Simulation summary

According to LAK on r²SCAN geometries, a Ga atom (bonded to 4 O; 3.31 Å from the defect) at interstitial H (charge +1; as a hydroxyl; nearest metals In at 2.6 Å, In at 2.6 Å, In at 2.8 Å, Ga at 3.3 Å and In at 3.3 Å) in glassy InGaZnO₄ (remark: such values missed their lab check; a learned potential made the glass) has a ⁷¹Ga quadrupolar coupling constant C_Q of -11.9 MHz.
At the HSE06 ΔSCF on r²SCAN+rVV10 geometries level, a C atom (in C5H8O2; bonded to 3 H and C; one of 2 alike) of reacted acetylacetone (enol) (turned into C6H11O2 (with CH3 from the slab, on Si)) on non-crystalline SiO₂ carrying 4.1 Si-CH₃ terminations per nm² of surface (coverage 0.69 per nm²) (remark: its lab check passed, but had no case like this; one small patch, and a learned potential made the glass; other products may be lower) shows a C 1s binding energy (referenced to the vacuum level of the adsorbate-free surface, calibrated to one measured line) of 289.85 eV.
At the rev-vdW-DF2 level, the reaction Ru(cymene)(tmm)(g) + 7/2 chd(g) → Ru(s) + 35/6 C6H6(g) + 13/2 H2(g) (chd: 1,3-cyclohexadiene, cymene: p-cymene, tmm: trimethylenemethane) (remark: this method missed its lab check, putting depositions too far uphill) shows a ZPE-uncorrected reaction energy (electronic energies only) of -0.19 eV, a ΔrG at 200 °C, pi = 1 bar for every gas of -6.03 eV, a ΔrG at 300 °C, pi = 1 bar for every gas of -6.96 eV and a ΔrG at 400 °C, pi = 1 bar for every gas of -7.92 eV.
According to optB88-vdW//r²SCAN+rVV10, the reaction F* + aniline → NHPh* + HF on amorphous HfO₂ with 6.7 × 10¹⁴ F atoms/cm² (1.19 nm² cell) (remark: r2SCAN+rVV10 missed its lab check on barriers; one patch of a glass that a learned potential made; the slab has a lower form) has a ΔETS (vs. separated reactants) of 0.69 eV.
At the PBEsol on HSE06 geometries level, an In-vacancy complex in Si (silicon) (charge -2, spin 1/2, about C2h symmetry) shows a combined contribution of all indium atoms to the net spin magnetisation of 0.01 electrons and a combined contribution of all silicon atoms to the net spin magnetisation of 0.99 electrons.